r²SCAN+SOC gives CsTlI2 (space group R3m) a theoretical smallest valence-to-conduction band gap at the same k-point of 3.013 eV.

DFT-PBEsol predicts that Ca4Pd4ZnHg (space group C2/m) (remark: without LO-TO splitting) has a highest-frequency Γ mode without LO–TO splitting of 221 cm-1.

r²SCAN+D3(BJ)-ATM gives MgB2SiN4 (space group I-42m) a formation energy from the elements of -0.94 eV per atom.

r²SCAN+SOC predicts that La₃Y₃Zn₃AlTl₂ (space group Imm2) has a cell volume per atom of 26.5 Å^3/atom.

DFT-PBEsol predicts that Ti₃PdAg₂ (space group P4/mmm) (remark: without LO-TO splitting) has a highest-frequency Γ mode without LO–TO splitting of 244 cm-1.

LDA+U predicts that BaCoSiO₆ (space group P312) (remark: not the ground state) has a theoretical E_gap of 0.00 eV.

Experimentally, unstrained ScVO4 (I41/amd) has a density of 3600 kg/m³. DFT-r2SCAN predicts that ScVO4 (space group P2/c) (-0.8% uniaxial strain along [010]) has an a-axis lattice constant of 4.756 Å, a cell parameter along the b axis of 5.207 Å, a c-axis length of 4.958 Å, a ρ_calc of 4.359 g cm⁻³, an average nearest-neighbor distance ⟨dNN⟩ of 1.824 Å and a min. Sc–1NN distance of 2.098 Å.

PET-OMAD-S (machine-learned potential) predicts that CaF2-type PtAl₂ has a shear modulus (VRH average) of 45.35 GPa, a Hill-averaged Young's modulus of 122.2 GPa, a c11 of 181.5 GPa, a c12 of 108.9 GPa, a c44 of 52.63 GPa and an ω_max(Γ) of the simulation cell of 331.4 cm-1.